{"compound": "one added water molecule (whole or as two hydroxyls) in amorphous In-Zn oxide (In:Zn = 1:3)", "system": "at a site beside a void where it rests at charge 0 as two hydroxyls, with O bonded to Zn at 2.00 Å, Zn at 2.02 Å, Zn at 2.04 Å, and O bonded to In at 2.16 Å, Zn at 2.21 Å, Zn at 2.26 Å, Fermi level at the conduction band minimum, against water vapour", "method": "DD-PBE0", "remark": "a learned potential made the glass; not checked against measurements, and a related check on crystals missed; without dispersion; one site in one model", "defect formation energy, q = 0 [eV]": -0.79}
{"compound": "AlH adsorbate on the Al/Ir-terminated IrAl(110) facet", "method": "RPBE//rev-vdW-DF2", "remark": "the same calculation in rev-vdW-DF2 missed its lab check; some starts fell apart, so it may be short-lived", "ΔEf vs. Al(s) and H2(g) [eV]": -1.21}
{"compound": "Cl interstitial in 1:1:4 (In:Ga:Zn) amorphous In-Ga-Zn oxide", "system": "site where the -1 charge state is a chloride anion, Cl coordinated to three Zn atoms at 2.49, 2.59 and 2.60 Å, EF at the conduction band edge, with respect to 1/2 Cl2", "method": "HISS", "remark": "a learned potential made the glass; not checked against measurements; one site in one model", "defect formation energy, q = -1 [eV]": -1.34}
{"compound": "CCHCHCC/Ru(10-15)", "method": "RPBE//rev-vdW-DF2", "remark": "the same calculation in rev-vdW-DF2 missed its lab check", "formation energy relative to CH4(g) and H2(g) [eV]": 6.09}